First-principles data

Crystal  Space group  System  Method  Remark  Result
AgMg3Sr4(110) surface  P4/mmm  slab thickness = 11.4 Å  PBEsol  doubtful  DOS near E_F (about ±0.2 eV) 0.965 states/eV per atom
O4SbTl(100) surface  Cmmm  slab thickness = 6.9 Å  TM  doubtful: it includes the strain energy of another functional's geometry  surface energy 1.65 J/m²
Ag6O8SSi  I4_1/amd  Ru(Ag) defect (4-fold site), 1 out of 12  r2SCAN  -  lattice parameter along the a axis 6.878 Å; unit cell dimension c 18.35 Å; average distance from the dopant site to its 4 nearest neighbors 2.341 Å; relative change in volume per atom 0.025 %
Ga4Mg2Zn3(110) surface  Fmmm  slab thickness = 6.6 Å  PET-OMAD-S (machine-learned potential)  doubtful: the cells may differ in a second way, such as a distortion that only some of them made, so their differences needn't come from the stated change  surface energy 0.70 J/m²
AsCoNb4(101) surface  P4/mcc  slab thickness = 3.9 Å  PBEsol  -  WF 4.16 eV
Y4Cd4Al3Ga  Imm2  -  r2SCAN  -  DOS near E_F (about ±0.4 eV) 0.544 states/eV per atom
CaGa3Pt4Sr2  C222  Co(Pt) defect (site 3 of 3), 1 out of 12  r2SCAN  -  DOS near E_F (about ±0.4 eV) 0.458 states/eV per atom
AcAlS3  C2/m  Te(S) defect (next to 2 Al), 1 out of 18  r²SCAN+rVV10  -  substitutional energy 2.23 eV
RuIr3  P63/mmc  -  r2SCAN  -  volume 14.0 A^3/atom
Cu2Sn4Sr3(001) surface  C2/m  slab thickness = 9.1 Å  r2SCAN  -  DOS near E_F (about ±0.2 eV) 0.330 states/eV per atom
scandium aluminate  -  (010)-cut slab, ~8 Å thick, indexed on the ordered crystal's axes, outermost Sc replaced by Ga  HISS+SOC  -  ionisation energy 8.04 eV
BIn3N4  P-43m  Ge(B) defect, 1 out of 8  PBEsol  -  substitutional energy 0.16 eV
Al2Ga3In2P7  R3m  Ge(Al) defect (site 1 of 2), 25% Ge-doped  HSE06  -  calculated gap between the highest occupied and lowest unoccupied levels 0.000 eV
RuO2  P42/mnm  Mn substituting for Ru, 1 in 8  r2SCAN  doubtful: the cells may be in different spin or electronic states, so their differences needn't come from the stated change  substitutional energy -2.60 eV
RhSc3(010) surface  Pnma  slab thickness = 12.6 Å  r2SCAN  -  WF 2.99 eV
CoLa4Ni3O10  P-1  -  HSE06  -  avg. distance from Co to its 4 NNs 1.873 Å
Cl6SnSrTl2  R3  Br(Cl) defect (site 2 of 2), 1 out of 18  HSE06  -  lattice parameter along the a axis 7.817 Å; unit cell dimension c 19.45 Å; average distance from the dopant site to its 4 nearest neighbors 3.189 Å; relative change in volume per atom 0.709 %
C4MoTa2W(11-20) surface  P3m1  slab thickness = 5.9 Å  PBEsol  -  surface energy 3.41 J/m²
Co2NiSe4(010) surface  C2/m  slab thickness = 7.1 Å  PBEsol  -  DOS near E_F (about ±0.2 eV) 0.765 states/eV per atom
Au7CuIn2Sb2  C2/m  Cu(In)[0] defect, pure-element reservoirs, 24-atom supercell  r2SCAN  -  E_f 1.48 eV
Pt10InGa5  P2/m  -  LDA  doubtful: it includes the strain energy of another functional's geometry  ΔH_f -0.52 eV per atom
BiGaTeO6  P312  -  SevenNet-l3i5 (machine-learned potential)  -  K_0 127 GPa
ScF3  Pm-3m  -  MS1  -  calculated largest energy gap near the Fermi level 7.101 eV; calculated gap between the highest occupied and lowest unoccupied levels 7.101 eV
AlN5Sc2Y2(110) surface  C2/m  slab thickness = 12.1 Å  PET-OMAD-S (machine-learned potential)  -  surface energy 2.15 J/m²
Al6P5Sb  C2  -  r2SCAN  doubtful  hole effective mass (harmonic mean over directions) 0.345 m_0
lacunar spinel GaSe8V4(001) surface  F-43m  slab thickness = 10.0 Å  HSE06  doubtful: the cells may differ in a second way, such as a distortion that only some of them made, so their differences needn't come from the stated change  largest atomic spin magnetic moment 1.975 μB
AlGaI2S2  Pc  -  BEEF-vdW  -  ΔH_f -0.88 eV per atom
CsVI3  P63/mmc  (10-10) surface, 20.7 Å film  r²SCAN+D3(BJ)-ATM  not the ground state  ionisation energy 3.84 eV
Y6LuGaO  F-43m  -  r2SCAN  -  ΔH_f -0.77 eV per atom
HfSbY  P4/nmm  V(Hf)[0] defect, 24 atoms/cell  MS-B86bl  -  DOS near E_F (about ±0.4 eV) 0.769 states/eV per atom
Ca2HfO4  Pbam  -  r2SCAN  -  Hill shear modulus 76.85 GPa; Hill-averaged Young's modulus 194.5 GPa; Poisson's ratio ν_H in the Hill approximation 0.266; polycrystalline P-wave velocity 6.423 km s⁻¹; transverse elastic wave velocity in the polycrystal 3.628 km s⁻¹; elastic-constant Debye temperature T_D 509.5 K
AlGa2Mg3(010) surface  Ibam  slab thickness = 7.1 Å  r2SCAN  -  DOS near E_F (about ±0.2 eV) 0.398 states/eV per atom